Computed values

Compound	Space group	Theory	Formation energy from the elements [eV/atom]
tetragonal MoNi2Ru2	I4mm	PBEsol	0.13
monoclinic Cd3PbSe4	Cm	PET-OMAD-S (machine-learned potential)	-0.48